Simulation summary

We ran r²SCAN+rVV10 on (CH3NH3)2NaRuCl6 (space group C2/m) and found that its electron effective mass m* is 8.10 m0.
We ran DFT-r2SCAN on triclinic AuBiGd₂O₆ (space group P1̄, #2) and found that its electron effective mass m* is 0.86 m0.
When monoclinic AuRbBrCl₂ (space group C2/m, #12) is calculated with r²SCAN+rVV10, the electron effective mass m* is 0.30 m0.
We ran DFT-r2SCAN on tetragonal Rb₃CmF₈ (space group I4/mmm, #139) and found that its electron effective mass m* is 17.00 m0.
We ran DFT-r2SCAN on monoclinic PrCe₂Na₃S₆ (space group C2/m, #12) and found that its electron effective mass m* is 1.40 m0.
When C15H14F2N2O (space group P21212) is calculated with r²SCAN+rVV10, the electron effective mass m* is 1.90 m0.
When cubic hafnia is calculated with DFT-r2SCAN, the electron effective mass m* is 0.91 m0.
When trigonal AlNiTlF₆ (space group P312, #149) is calculated with r²SCAN+U, the electron effective mass m* is 7.10 m0.